Computed values

Compound  Functional  Remark  Electron barrier [eV]  Hole barrier [eV]
Al (110)/Ca2V2O7 (101) stack, coincidence cell 3  r2SCAN+rVV10 with HSE06 band edges  this method failed a lab check: a barrier's change between two metals on one substrate  0.655  3.85